crystal; space group; method; result
La₂Rh₃ZnSi₄; P-4m2; DFT (r2SCAN); "CIE L* 75; a* coordinate in CIELAB color space -1; CIELAB yellow-blue coordinate b* 8; CIELAB chroma C* 8"
Rb₃Bi₅Cu₂S₁₀; Pnnm; r2SCAN+rVV10; "Rb 4p electron count per atom (filled states) 6.0; occupied Rb 4p band center relative to the valence band maximum -11.13 eV; Bi 6s electron count per atom (filled states) 2.0; occupied Bi 6s band center relative to the valence band maximum -10.61 eV; Bi 6p electron count per atom (filled states) 2.2; Cu 3d electron count per atom (filled states) 9.8"